Calculated properties

Q: What does LDA give for zinc blende Al0.67Sc0.33N with Ge on 6.25% of the cation sites and compensating vacancies on 2.08% of the cation sites (stress-free, one quasi-random Al28Sc16Ge3N48 cell) (remark: not checked against measurements)?
A: The lattice parameter a is 4.507 Å.

Task: estimate the r2SCAN+rVV10 result for the reaction [C5HF6O2]* + Ru(tmm)(CO)3 → [C5HF6O2]Ru(tmm)(CO)2* + CO (Ru(tmm)(CO)3 = tricarbonyl(trimethylenemethane)ruthenium) at a full inhibitor layer of hexafluoroacetylacetone (enol) (bound by Hhfac → C5HO2F6* + ½ H2; 2.7 per nm²) on bare Cu(111) surface (1.48 nm² cell) (remark: an unconfirmed saddle).
Answer: dTS(Ru–O), reacting atoms 2.58 Å and dTS(Ru–C), reacting atoms 2.75 Å

Task: estimate the r2SCAN+rVV10 result for the reaction MoO2Cl2 → MoO2Cl* + Cl* at a full inhibitor layer of bis(dimethylamino)dimethylsilane (bound by SiMe2(NMe2)2 → SiC6H17N2* + ½ H2; 2.0 per nm²) on bare Mo(110) surface (1.54 nm² cell) (remark: not checked against measurements; the inhibitors move aside, over an unknown barrier).
Answer: ΔE_rxn (separated reactants → adsorbed products) -4.90 eV

Task: estimate the PBEsol result for wurtzite Al0.67Sc0.33N with 12.5% Be on the cation sublattice compensated by V_N on 4.17% of N sites (stress-free, one quasi-random Al26Sc16Be6N46 cell, uniform polarization reversal through the layered hexagonal structure) (remark: not checked against measurements).
Answer: ΔEsw (switching barrier) 84.5 meV per formula unit, ΔE(reversed − initial), same dopant site occupancy 32.9 meV per formula unit and switched charge density along c divided by two (Ps) 92.3 μC/cm²

Task: estimate the RPBE//rev-vdW-DF2 result for the reaction CH3CCH2* → CH3CCH* + H* on Si-terminated C54-TiSi2(111).
Answer: activation energy from the adsorbed reactant 0.66 eV

Task: estimate the r2SCAN (VASP) result for Sc on Ga's site at the antiphase boundary on (110) in GaP (F-43m) (after sliding sideways from the ideal structure, charge 0, relative to its site in the bulk) (remark: not checked against measurements; the reference site may not be converged).
Answer: E_seg (0.9 Å from the fault midplane, coordinated by 3 P + 1 Ga) 0.789 eV, relative energy of the site adjacent to 4 phosphorus atoms at a distance of 2.9 Å from the middle of the fault -0.173 eV, relative energy of the site adjacent to 4 phosphorus atoms at a distance of 4.9 Å from the middle of the fault -0.002 eV and relative energy of the site adjacent to 4 phosphorus atoms at a distance of 6.8 Å from the middle of the fault -0.071 eV

Task: estimate the r2SCAN result for a Ga atom (bonded to 4 O; to 5 O without the defect; 2.06 Å from the defect) at an O vacancy (charge +2; the missing O was bonded to 1 In, 1 Ga and 2 Zn; nearest metals Zn at 1.9 Å, Ga at 2.1 Å, Zn at 2.5 Å, In at 3.0 Å and Ga at 3.1 Å) in amorphous InGaZnO4 (remark: not checked against measurements; a learned potential made the glass; without the cell's charged background, about 0.2 eV higher per unit of positive charge; with the core hole its sign may differ).
Answer: initial-state contribution to the Ga 1s binding energy shift from the average over Ga atoms in the defect-free film 0.18 eV and ΔEB(Ga 1s, initial state) with respect to the same site in the defect-free cell 0.28 eV

Task: estimate the rev-vdW-DF2 on r2SCAN+rVV10 geometries result for one Pt atom on free-standing graphene with a six-atom hole (one ring) whose 6 rim atoms are replaced by O (remark: the same calculation in r2SCAN+rVV10 missed its lab check).
Answer: adsorption energy at the most stable site, relative to the isolated atom (positive = bound) 2.65 eV, relative energy of the permeation transition state (reference: isolated atom) -0.57 eV, energy change from an adatom on the pristine sheet to the most stable site -0.80 eV and energy difference between the penetration transition state and an adatom on the pristine sheet, positive if the transition state is higher 1.28 eV

Q: What does rev-vdW-DF2//r2SCAN+rVV10 give for the reaction [C5H4N]* + Ru(chd)(CO)3 → [C5H4N]Ru(chd)(CO)2* + CO (Ru(chd)(CO)3 = tricarbonyl(1,3-cyclohexadiene)ruthenium) at a full inhibitor layer of pyridine (bound by pyridine → C5H4N* + ½ H2; 4.5 per nm²), less one molecule per cell, on clean (100)-oriented TiN surface (1.78 nm² cell) (remark: not checked against measurements; a spectator ligand has slipped on or left its metal; from a constrained structure, not a true saddle; other bonds change too)?
A: The energy of the transition state with respect to the separated reactants is 2.45 eV and the activation barrier relative to the adsorbed state is 2.78 eV.

Task: estimate the r2SCAN result for ZB AlN containing 25% magnesium and 25% titanium (cation basis) (stress-free, one quasi-random Al24Mg12Ti12N48 cell) (remark: not checked against measurements).
Answer: lattice parameter a 4.507 Å

Q: What does optB88-vdW//rev-vdW-DF2 give for c-CCHCHCHCH on Al3Sc(111) with mixed Al/Sc termination (remark: the same calculation in rev-vdW-DF2 missed its lab check)?
A: The ΔE_form (ref. CH4(g) and H2(g)) is 4.85 eV.

Q: What does r2SCAN give for the N-for-O substitution in amorphous In-Zn oxide with 1 In to every 3 Zn (at an O site originally bonded to Zn at 1.96 Å, Zn at 1.96 Å, Zn at 1.99 Å, In at 2.18 Å) (remark: a learned potential made the glass; not checked against measurements, and a related check on crystals missed; a single hole may be bound too weakly; one site in one model; may include the glass's own relaxation; in a larger cell the conduction band may take its electrons)?
A: The E_CBM - E(+/0) is 0.72 eV, the E_CBM - E(0/-) is 0.10 eV, the E(+/0) - E_VBM is 0.12 eV and the E(0/-) - E_VBM is 0.73 eV.

Q: What does LDA on r2SCAN+rVV10 geometries give for Al in place of Hf at the 180° domain wall on (010) in polar orthorhombic (Pca21) HfO2 (with the tetragonal pattern reversed and the polar layers in register, which is locally Pbca, at -2% biaxial strain across the polar axis, charge -1, defect at (0, 0, 0) of the non-polar parent's cell, one defect per 52 Å² of wall, wall moving with oxygen crossing the cation plane) (remark: not checked against measurements; uncorrected for its images' field, which can attract the wall)?
A: The barrier to the wall stepping through the defect in the more favorable direction is 0.613 eV, the barrier to the wall stepping through the defect in the less favorable direction is 0.769 eV, the Ea for domain-wall motion past the defect (overall, easy direction) is 0.928 eV and the overall energy barrier for the domain wall to pass the defect, harder direction is 0.935 eV.

Task: estimate the ωB97M-V/SMD//B3LYP-D4 result for water attack facilitated by HF(aq) on the SiN_x model cluster Si(NH2)2(OH)-NHSiH3 with rupture of the Si–N bond (3 further explicit waters, etchant at 1 mol/L, associative path) (remark: this method missed its lab check; the change with temperature is unreliable; probably overstates the barrier, as another protonated group would leave first; ωB97M-V's Si-N barriers are far below those from measured etch rates).
Answer: overall free-energy barrier ΔG‡ (80 °C, largest climb from the reactants or any earlier minimum, even an off-pathway one) 59.2 kJ/mol and base-10 logarithm of the per-bond Eyring rate in s⁻¹ at 80 °C and an etchant concentration of 1 mol L⁻¹ 4.1

Task: estimate the rev-vdW-DF2//r2SCAN+rVV10 result for the reaction O-H* + GeCl4 → O-GeCl3* + HCl on a-SiO2 in the dried state (surface concentration of free OH: 1.4/nm²) with Si sites that are strained and exposed (1.45 nm² cell) (remark: r2SCAN+rVV10 missed its lab check on barriers; one patch of a glass that a learned potential made; the slab has a lower form).
Answer: activation barrier relative to the adsorbed state 1.08 eV and energy of the transition state with respect to the separated reactants 0.60 eV

Q: What does r2SCAN with HSE06 band edges give for substitutional hydrogen on the oxygen site in cubic Sc2O3 (with the pure elements as reservoirs) (remark: not checked against measurements)?
A: The formation energy (EF = Eg/2) is 4.18 eV and the lowest-formation-energy charge state at midgap is 1 e.

Task: estimate the RPBE//r2SCAN+rVV10 result for the etch step *RuCl2 + *Cl → RuCl3(g) (the Ru is an adatom, and takes Cl from the terrace) on Cl-covered Ru(0001) (1.0 Cl atoms per nm² on the terrace) (1.01 nm² cell) (remark: not checked against measurements; the open-shell product is less sure).
Answer: E_rxn to the isolated products 4.11 eV and E_des (from the most stable adsorbed form found) 3.25 eV

Q: What does transition-state theory on r2SCAN+rVV10 give for the reaction N-H* + MoCl5 → N-MoCl4* + HCl at a full inhibitor layer of dichlorodimethylsilane (bound by SiMe2Cl2 + H* → SiC2H6Cl* + HCl; 2.6 per nm²) on amorphous Si3N4 with 4.3 NH2 and 4.3 NH per nm² (1.16 nm² cell, gas at 10 Pa) (remark: not checked against measurements; from a constrained structure, not a true saddle; its edge-sharing tetrahedra may be unusually reactive; its electronic state is in doubt; one patch of a glass that a learned potential made; the slab has a lower form; with estimated vibrations)?
A: The log10(r_net / s⁻¹) per site at 250 °C, competing reactions neglected is -4.5, the log10(r_net / s⁻¹) per site at 400 °C, competing reactions neglected is -3.9 and the log10(r_net / s⁻¹) per site at 550 °C, competing reactions neglected is -3.6.

Task: estimate the PBEsol (partly with r2SCAN force constants) + T-matrix and Boltzmann transport result for substitutional fluorine on the oxygen site in monoclinic ZrO2 (threefold O site, charge +1, no free-carrier scattering, 1e20 defects/cm³, averaged over directions) (remark: the same calculation in r2SCAN missed its lab check on dopants that give free carriers; the defect's scattering is probably a little low; the host's anharmonic force constants fit less well than usual).
Answer: phonon thermal conductivity at 300 K with mean free paths limited to 20 nm by boundary scattering 4.99 W m-1 K-1, phonon thermal conductivity at 300 K with mean free paths limited to 100 nm by boundary scattering 7.35 W m-1 K-1 and phonon thermal conductivity at 300 K with mean free paths limited to 1000 nm by boundary scattering 9.61 W m-1 K-1

Q: What does LDA give for polar o-Hf0.5Zr0.5O2 with 6.25% of the cations replaced by C (stress-free, one quasi-random Hf15Zr15C2O64 cell, uniform polarization reversal with oxygen crossing the cation planes, through Pbcm) (remark: the same calculation in r2SCAN+rVV10 missed its lab check; real films switch at far lower fields)?
A: The intrinsic coercive field for forward switching, from the steepest slope of the energy path is 32.1 MV/cm and the Ec (intrinsic, max. path slope, backward) is 57.4 MV/cm.

Q: What does PBE0-D3(BJ)//ωB97X-D3(BJ) give for the gas-phase dissociation ReO3F → ReO2F + O (remark: not checked against measurements)?
A: The 0 K bond dissociation energy is 5.92 eV.

Task: estimate the r2SCAN on r2SCAN+rVV10 geometries result for one He atom in low-k organosilicate glass (SiCOH) with a 1:1 CH3:Si ratio (Si22C22O33H66 supercell) (at one cell's bottleneck, centred 1.33 Å from the nearest atom of the undisturbed glass, closest contact He to H 2.20 Å) (remark: not checked against measurements; the glass is a bond-switching model).
Answer: Ea for permeation (highest transition state on the easiest route through the glass vs. the free gas) 0.24 eV and energy barrier for diffusion along the easiest path through the glass (highest point minus lowest-energy site) 0.23 eV

Task: estimate the r2SCAN result for interstitial H near the interface of monoclinic HfO2(001) on amorphous SiO2 (4.7 Å into the monoclinic HfO2 from interface 1, bonded to 1 O at charge +1, bonded to 3 Hf at charge -1) (remark: one site in one model; shallow levels aren't counted).
Answer: stable charge state with the Fermi level at the VBM of monoclinic HfO2 1 e and lowest-energy charge state with EF at the CBM of monoclinic HfO2 -1 e

Task: estimate the ωB97M-V//ωB97X-D3(BJ) result for gaseous CF2BrCF2Br (name: 1,2-dibromotetrafluoroethane).
Answer: ionisation energy (vertical) 11.35 eV and adiabatic IE 10.54 eV

Task: estimate the LC-ωPBE-D3(BJ)/SMD//B3LYP-D4 result for the oxidation of GeH(GeH3)(SiH3)-GeH3 (a cluster analogue of SiGe) at its Ge-Ge linkage by H2O2 in aqueous media (3 further explicit waters, etchant at 1 mol/L, one-step oxidation) (remark: this method missed its lab check; the change with temperature is unreliable; B3LYP-D4 and ωB97M-V disagree, so the saddle may be misplaced; ωB97M-V's barriers for Ge and SiGe are far above those from measured etch rates).
Answer: base-10 logarithm of the per-bond Eyring rate in s⁻¹ at 80 °C and an etchant concentration of 1 mol L⁻¹ -20.3

Q: What does RPBE//r2SCAN+rVV10 give for the reaction NH3(g) + CH3* → NH2* + CH4(g) (exchange with a surface group; the molecule's H atom bonds to the surface group's C atom, and the rest of the molecule stays on the surface) at a surface Ga atom on otherwise H-covered Al0.25Ga0.75N(0001) (H on three top atoms in four, a neighbouring Ga bears H, 1.04 nm² cell) (remark: not checked against measurements; includes a rearrangement after desorption; one random arrangement of the alloy)?
A: The desorption energy of the gaseous product is -0.62 eV.

Q: What does r2SCAN+rVV10 give for RuCp2 adsorbed on aminated monoclinic HfO2(001), with 3.8 bridging NH2 and 3.8 bridging OH per nm² (coverage 0.95 per nm², intact) (remark: the surface is metastable, as it has a lower form)?
A: The surface preparation energy (distortion to the adsorption geometry) is 0.02 eV, the adsorbate contribution to the deformation energy is 0.01 eV, the ΔE_int of the deformed adsorbate and slab is -0.72 eV and the nonlocal correlation contribution to the adsorption energy (dispersion) is -0.51 eV.

Q: What does HSE06 give for interstitial Cu in α-quartz GeO2 (P3121) (remark: a lower state may be missing; a less sure level; may be too deep; less sure for a partly filled d or f shell; the host's gap may be too narrow; this method missed its lab check)?
A: The E(+/0) - E_VBM is 5.62 eV and the E_CBM - E(+/0) is 0.24 eV.

Q: What does r2SCAN give for a self-supporting film (orientation (0001), thickness 0.42 nm) of VSi2 (P6222) (2 atomic layers, 300 K, current along [10-10]) (remark: not checked against measurements; magnetic here, unlike the bulk, perhaps spuriously)?
A: The Sharvin conductance per width GSh/W at a Fermi-level offset of -0.2 eV is 0.655 G₀/nm, the Sharvin conductance per width GSh/W at a Fermi-level offset of -0.1 eV is 0.760 G₀/nm, the Sharvin conductance per width GSh/W at a Fermi-level offset of +0.1 eV is 1.46 G₀/nm and the Sharvin conductance per width GSh/W at a Fermi-level offset of +0.2 eV is 2.19 G₀/nm.

Task: estimate the optB88-vdW//rev-vdW-DF2 result for the decomposition of surface-bound CCH2CHC to surface-bound CCHCHC and hydrogen adatom on Rh(211) (remark: the same calculation in rev-vdW-DF2 missed its lab check).
Answer: activation energy from the adsorbed reactant 0.74 eV

Task: estimate the optB88-vdW//rev-vdW-DF2 result for the CH2/CoSi(100) adsorption system (Co/Si-terminated, 9.4 SiCl/nm² preadsorbed) (1.17 nm² cell) (remark: the same calculation in rev-vdW-DF2 missed its lab check on clean surfaces; the layer rearranges into a higher form than its reference, and a lower one may exist).
Answer: ΔE_form (ref. CH4(g) and H2(g)) 1.40 eV and adsorption energy penalty vs. the clean surface (positive = weaker binding) 0.57 eV

Q: What does r2SCAN give for vacancy-mediated migration of molybdenum in Ti2N (P42/mnm) (on Ti's site, paired with a vacancy of Ti)?
A: The magnetic moment of the molybdenum atom in the minimum-energy configuration is 0.0 μB, the ΔV_rel (ground state) is -3.9 Å3 and the nearest molybdenum-nitrogen separation in the lowest-energy state is 2.10 Å.